Calculated properties

compound; space group; system; theory; result; observed
TaAsO; C2/m; -; PBEsol; "volumetric mass density 7.498 g cm⁻³; nearest-neighbor distance averaged over all atoms 2.099 Å; unit-cell parameter a 18.61 Å; cell length b 3.795 Å; c-axis lattice parameter 7.369 Å; β (conventional cell) 112.2 °"; -
NaY3S3TeSe; P-6; -; PBEsol; "volumetric mass density 2.925 g cm⁻³; nearest-neighbor distance averaged over all atoms 2.618 Å; unit-cell parameter a 9.541 Å; c-axis lattice parameter 4.267 Å; mean Na-site bond distance (CN = 3) 2.592 Å"; -
orthorhombic ordered Ba₀.₅Ca₀.₅TiO₃; Pmm2, no. 25; -; PBEsol; "volumetric mass density 5.040 g cm⁻³; nearest-neighbor distance averaged over all atoms 2.024 Å; unit-cell parameter a 3.886 Å; cell length b 5.568 Å; c-axis lattice parameter 5.620 Å; mean Ca-site bond distance (CN = 12) 2.772 Å"; -
HfTiW2N4O4; Cm; -; PBEsol; "volumetric mass density 7.527 g cm⁻³; nearest-neighbor distance averaged over all atoms 1.905 Å; unit-cell parameter a 12.90 Å; cell length b 3.853 Å; c-axis lattice parameter 6.649 Å; β (conventional cell) 107.6 °"; -
triclinic Ge₂BiSbTe₅; P1, no. 1; P1 chemical order, 44% hetero-pairs; PBEsol; "volumetric mass density 6.682 g cm⁻³; nearest-neighbor distance averaged over all atoms 2.852 Å; unit-cell parameter a 7.364 Å; cell length b 7.403 Å; c-axis lattice parameter 11.32 Å"; -
wurtzite AlSb; P63mc; -; PBEsol; "volumetric mass density 4.211 g cm⁻³; nearest-neighbor distance averaged over all atoms 2.668 Å; unit-cell parameter a 4.350 Å; c-axis lattice parameter 7.158 Å; mean Al-site bond distance (CN = 4) 2.671 Å"; AlSb (F-43m): density 4.26 g/cm³ (300 K)
orthorhombic Fe₂ZnB₂; Cmmm, no. 65; -; PBE; "volumetric mass density 7.109 g cm⁻³; nearest-neighbor distance averaged over all atoms 2.012 Å; unit-cell parameter a 2.911 Å; cell length b 11.14 Å; c-axis lattice parameter 2.863 Å; mean Zn-site bond distance (CN = 2) 2.285 Å"; -
orthorhombic Sn₅C₃Ge₂; Imm2, no. 44; -; PBE; "volumetric mass density 6.142 g cm⁻³; nearest-neighbor distance averaged over all atoms 2.301 Å; unit-cell parameter a 3.846 Å; cell length b 20.01 Å; c-axis lattice parameter 5.444 Å; average Sn-site bond length (first coordination sphere) 2.261 Å"; -